{"compound": "hydroxylated α-cristobalite SiO2(101) (single silanols, 4.9 OH/nm²)", "system": "reaction O-H* + SiCl4 + pyridine → O-SiCl3* + pyridine·HCl (first ligand exchange), cell area 1.63 nm²", "method": "r2SCAN+rVV10", "remark": "not checked against measurements", "co-adsorption energy, both molecules, before reaction (negative = bound) [eV]": -1.38, "energy of the separated products relative to the separated reactants [eV]": -0.86, "reaction energy ΔE at the best site sampled, with reactants and products at infinite separation [eV]": -1.06, "net energy change for adsorption plus surface reaction, starting from separated reactants and excluding product desorption [eV]": -2.13, "energy cost of releasing the product molecule from the surface into the gas phase [eV]": 1.27}
{"compound": "zinc-blende boron nitride", "system": "Mn at the B position, total magnetic moment 4 μB for q = 0 and 5 μB for q = -1", "method": "HISS", "remark": "this method missed its lab check", "acceptor ionization energy (0/-) [eV]": 3.12, "(0/-) charge transition level below the CBM [eV]": 3.54}
{"compound": "amorphous InGaZnO_x (In/Ga/Zn molar ratio 2/1/1)", "system": "O atom (neighbours Ga at 1.85 Å (which has 5 O), Zn at 1.90 Å (4 O), In at 2.21 Å (6 O)), undefected host, quenched structure no. 8, broadening width 1 eV, energies corrected to reproduce the experimental peak in ZnO", "method": "r2SCAN with a full core hole", "remark": "not checked against measurements; a learned potential made the glass", "X-ray absorption cross-section σ at O K-edge peak 1 of 3 [Mb]": 0.93, "O K-edge absorption cross section at the 2nd of 3 peaks [Mb]": 0.88, "O K-edge XAS peak height (absolute cross section, 3rd of 3 peaks) [Mb]": 0.36}
{"compound": "alpha-alumina", "system": "Hg at the Al position, charge +1, spin 1, about C3 symmetry, nucleus: Al with 6 O at 1.82 to 1.97 Å, 2.9 Å from the atom with the most spin, mean of 3 alike", "method": "HSE06", "remark": "the isotropic part lacks core polarization", "aluminum-27 A-tensor principal value closest to zero [MHz]": -4.83, "intermediate-magnitude principal component of A(²⁷Al) [MHz]": -5.42, "²⁷Al principal hyperfine constant Aii (largest in magnitude) [MHz]": -5.95}
{"compound": "β-gallium oxide", "space_group": "No. 12", "system": "complex of S at the O position and N at the O position, charge 0, spin 1/2, on the O site with 3 Ga at a mean 1.91 Å and the O site with 3 Ga at a mean 1.87 Å, about C1 symmetry, nucleus: O with 3 Ga at 1.84 to 1.94 Å, 3.03 Å from the atom with the most spin", "method": "DD-PBE0 on HSE06 geometries", "remark": "this charge is never the stable one", "¹⁷O isotropic hyperfine coupling constant [MHz]": -1.96, "¹⁷O anisotropic HFCC A_aniso (A∥ = A_iso + 2A_aniso) [MHz]": -2.97, "¹⁷O CQ [MHz]": 6.42, "net spin within the atom's Voronoi cell [electrons]": 0.016}
{"compound": "O vacancy filled by one H in amorphous Ga-Sn-Zn oxide, Ga:Sn:Zn atomic ratio 1:2:4", "system": "site mean", "method": "HSE06 (relaxed in HSE06) + transition-state theory with r2SCAN prefactors", "remark": "a learned potential made the glass; not checked against measurements", "log₁₀ Γ (Γ in s⁻¹), minimum-barrier hop from metal-bonded H to hydroxyl, charge +1, T = 100 °C": -4.4, "log₁₀ Γ (Γ in s⁻¹), minimum-barrier hop from metal-bonded H to hydroxyl, charge +1, T = 250 °C": 0.6, "log₁₀ Γ (Γ in s⁻¹), minimum-barrier hop from metal-bonded H to hydroxyl, charge +1, T = 400 °C": 3.5}
{"compound": "rock-salt magnesium oxide", "system": "complex of Sc at the Mg position and Ga at the Mg position, charge -1, spin 1/2, about C2v symmetry, nucleus: Sc with 6 O at 2.15 to 2.32 Å, part of the defect and with the most spin", "method": "r2SCAN on HSE06 geometries", "remark": "transition-metal guests' couplings missed their lab check; the orbital term is left out, and may be large", "Fermi contact hyperfine coupling of ⁴⁵Sc [MHz]": -45.4, "anisotropic hyperfine constant b of ⁴⁵Sc (A∥ = a + 2b) [MHz]": -32.5}
{"compound": "Cl interstitial close to the Si(001)/Si4O5N2 interface", "system": "d = 0.1 Å into Si, interface 2, q = +1: bonded to 1 Si, q = -1: bonded to 1 Si, EF at VBM of Si, referenced to Cl2 molecules", "method": "r²SCAN", "remark": "one site in one model; includes a wider rearrangement of the stack; the defect moves or rebonds away from this site; not converged with the cell's size; not checked against measurements", "defect formation energy in charge state -1 [eV]": 0.58}
{"compound": "Co_4 on OH-covered monoclinic HfO2(-111) (terminal OH: 2.3 nm⁻², bridging OH: 2.3 nm⁻²)", "system": "unreacted with the surface", "method": "GGA-PBEsol", "remark": "the same calculation in r2SCAN+rVV10 missed its lab check", "energy difference between heaped or upright and flat-lying structures (former minus latter) [eV]": -0.70}
{"compound": "gas-phase protolysis Cu(dmap)2 + (CH3)2NNH2 → Cu(CH3N(CH3)NH)(dmap) + Hdmap", "system": "Hdmap: 1-dimethylamino-2-propanol, dmap: 1-dimethylamino-2-propoxide", "method": "r2SCAN-D4//ωB97X-D3(BJ)", "remark": "the same calculation in ωB97M-V missed its lab check on activation energies; the saddle lies below the separated products", "enthalpy barrier at 298 K with respect to the free reactants on the doublet potential energy surface [kJ/mol]": 9.8}
{"compound": "HfZrO4 (HZO)", "space_group": "No. 2", "system": "interstitial K, ordered alloy", "method": "r2SCAN with HSE06 band edges", "remark": "a lower state may be missing", "highest stable charge state [e]": 1, "q_min (lowest stable charge state) [e]": 0.00}
{"compound": "amorphous InGaZnO_x (In/Ga/Zn molar ratio 1/4/1)", "system": "Ga atom (bonded to 4 O at 1.79 to 1.88 Å), pristine, quenched model 4", "method": "r2SCAN with semicore states", "remark": "such values missed their lab check; a learned potential made the glass", "C_Q(⁷¹Ga) [MHz]": -21.3}
{"compound": "HfO2/SiO2 on Si0.75Ge0.25(001) strained to Si", "system": "O vacancy with added F (charge -1; 0.6 Å into the amorphous SiO2 from the Si0.75Ge0.25/SiO2 interface at the channel's upper face; nearest its centre are F at 1.0 Å, Si at 1.0 Å and Si at 2.0 Å) in a stack", "method": "PBEsol on HSE06 geometries", "remark": "atoms' shifts narrowly missed their lab check; one small model of the interface; the alloy is an ordered stand-in", "initial-state contribution to the defect-induced Ge 2p binding-energy shift of an atom 4.0 Å from the defect's center [eV]": -0.33, "initial-state contribution to the defect-induced Si 2p binding-energy shift of an atom 4.1 Å from the defect's center [eV]": -0.25, "initial-state contribution to the defect-induced O 1s binding-energy shift of an atom 4.5 Å from the defect's center [eV]": -0.08, "initial-state contribution to the defect-induced Ge 2p binding-energy shift of an atom 4.5 Å from the defect's center [eV]": -0.36, "initial-state contribution to the defect-induced O 1s binding-energy shift of an atom 4.6 Å from the defect's center [eV]": -0.28}
{"compound": "amorphous Ga-Zn oxide (Ga:Zn = 5:1)", "system": "O atom (bonded to 3 Ga; 3.60 Å from the defect) at an O vacancy (charge 0; the missing O was bonded to 3 Ga; nearest metals Ga at 1.3 Å, Ga at 1.4 Å, Ga at 3.0 Å, Ga at 3.2 Å and Ga at 3.5 Å)", "method": "r²SCAN", "remark": "not checked against measurements; a learned potential made the glass; includes a lasting rearrangement of the glass; with the core hole its sign may differ", "ΔEB(O 1s, initial state) with respect to the pristine-film O average [eV]": 0.13, "defect-induced initial-state shift in the O 1s binding energy of the same atom [eV]": -0.10}
{"compound": "hexagonal lanthanum oxide", "space_group": "No. 164", "system": "Co at the La position, charge 0, spin 2, about Cs symmetry, nucleus: La with 7 O at 2.33 to 2.76 Å, 3.34 Å from the atom with the most spin, mean of 2 alike", "method": "r2SCAN on HSE06 geometries", "remark": "hardly checked against measurements for such a metal; the isotropic part lacks core polarization", "¹³⁹La Fermi contact hyperfine coupling [MHz]": 7.84, "axial component T of the ¹³⁹La A-tensor (A∥ = a_iso + 2T) [MHz]": 1.27}
{"compound": "SiH3N(CH3)2(ads) → SiH2N(CH3)2(ads) + H(ads) on Si-terminated IrSi(011), axes b < a < c, at an Si precoverage of 7.6 nm⁻²", "system": "supercell area of 1.57 nm²", "method": "harmonic transition-state theory on RPBE//rev-vdW-DF2", "remark": "may be too fast, as any rise to the separated fragments isn't counted", "log₁₀ of the forward rate constant kf (s⁻¹) at 200 °C": 10.0, "log₁₀ of the forward rate constant kf (s⁻¹) at 300 °C": 10.3, "log₁₀ of the forward rate constant kf (s⁻¹) at 400 °C": 10.6, "reactive sticking coefficient at 300 °C (log10)": -8.6}